r²SCAN+rVV10 predicts that Cr-doped zinc-blende GaN (16.7% of cations replaced) (no applied stress, one SQS realization with cell contents Ga$_{40}$Cr$_{8}$N$_{48}$) has an average volume per cation of 22.70 Å³ and an overall spin moment of the cell obtained from a parallel-spin initial guess of 24 μB. r²SCAN+rVV10 gives Hf$_{0.5}$Zr$_{0.5}$O$_{2}$:(Al,Ta) in the polar Pca2₁ phase, on 6.25% and 6.25% of cation sites respectively (Hf$_{14}$Zr$_{14}$Al$_{2}$Ta$_{2}$O$_{64}$ SQS (one configuration), (001) film strained biaxially by 0%, collective polarization reversal, o-t-o path) (remark: the tetragonal structure is distorted) a volume per cation site (TS) of 33.19 Å³ and a calculated energy band gap (at the transition state) of 4.3 eV. r²SCAN+rVV10 predicts that HfO$_{2}$:(Al,P) in the polar Pca2₁ phase, on 3.12% and 3.12% of cation sites respectively (no applied stress, one quasirandom Hf$_{30}$AlPO$_{64}$ supercell, lowest-energy route found for polarity inversion of 32 f.u., path unconstrained) (remark: a more distorted form of the stress-free polar phase is lower) has a volume per cation site (TS) of 33.22 Å³ and a calculated energy band gap (at the transition state) of 4.9 eV. r²SCAN+rVV10 gives Hf$_{0.5}$Zr$_{0.5}$O$_{2}$:(Sc,V) in the polar Pca2₁ phase, on 9.38% and 9.38% of cation sites respectively (no applied stress, one quasirandom Hf$_{13}$Zr$_{13}$Sc$_{3}$V$_{3}$O$_{64}$ supercell, lowest-energy route found for polarity inversion of 32 f.u., path unconstrained) a volume per cation site (TS) of 33.43 Å³ and a calculated energy band gap (at the transition state) of 2.6 eV. r²SCAN+rVV10 gives vacancy-compensated Sr-doped Pca2₁ Hf$_{0.75}$Zr$_{0.25}$O$_{2}$, Sr on 6.25% of cation sites and vacancies on 3.12% of O sites (no applied stress, Hf$_{23}$Zr$_{7}$Sr$_{2}$O$_{62}$ quasirandom supercell (one configuration), homogeneous reversal via polar-spacer layer interchange) (remark: the band's highest image may be no saddle) a volume per cation site (TS) of 34.05 Å³ and a calculated energy band gap (at the transition state) of 4.2 eV. r²SCAN+rVV10 gives t-phase Hf$_{0.25}$Zr$_{0.75}$O$_{2}$ (space group P42/nmc) with 3.12 cation% Ti (no applied stress, one SQS realization with cell contents Zr$_{24}$Hf$_{7}$TiO$_{64}$) an average volume per cation of 33.36 Å³. r²SCAN+rVV10 predicts that Hf$_{0.5}$Zr$_{0.5}$O$_{2}$:(Zn,W) in the polar Pca2₁ phase, on 6.25% and 6.25% of cation sites respectively (no applied stress, one SQS realization with cell contents Hf$_{14}$Zr$_{14}$Zn$_{2}$W$_{2}$O$_{64}$) has an average volume per cation of 33.22 Å³ and a mean anion polar displacement (fluorite reference) of 0.276 Å. r²SCAN+rVV10 predicts that sphalerite-type ZnO with S on 2.08% of the anion positions (Zn$_{48}$O$_{47}$S supercell, cell shape and volume relaxed to zero stress) has an average volume per cation of 23.63 Å³.